First-principles data

Lu2S3 (#166) | r2SCAN+rVV10 | conduction-band effective mass: 0.60 mₑ
Sb2SnTeSe4 (#1) | PBEsol (remark: doubtful: the k-points may have missed a band edge, or a crossing of bands) | conduction-band effective mass: 0.76 mₑ
AlO (#44), -2% (010) biaxial strain | LAK | conduction-band effective mass: 0.68 mₑ
Ge4SeTe3 (#6), +1.6% [100] uniaxial strain, lateral dimensions fixed | rev-vdW-DF2 (remark: doubtful: the cells may differ in a second way, such as a distortion that only some of them made, so their differences needn't come from the stated change) | conduction-band effective mass: 0.19 mₑ
C7H11NO4 (#4) | LDA (remark: doubtful) | conduction-band effective mass: 3.31 mₑ
Ta2MoO8 (Cmm2), at 10 GPa | PBEsol | conduction-band effective mass: 0.60 mₑ
ZnBr2 (#122) | PBEsol | conduction-band effective mass: 0.34 mₑ
RhHfLiGe (#216) | HSE06 | conduction-band effective mass: 0.57 mₑ
PbZrO3 (P21/m), +2.4% uniaxial strain along [010], other dimensions held | r²SCAN (remark: doubtful) | conduction-band effective mass: 0.63 mₑ
C6H16B2Cl4N2 (#2) | rVV10 | conduction-band effective mass: 1.03 mₑ
LuLiS2 (#166), -3% (0001) biaxial strain | LDA | conduction-band effective mass: 0.36 mₑ
C14H10N4O4 (#2) | r2SCAN+D3(BJ) | conduction-band effective mass: 3.94 mₑ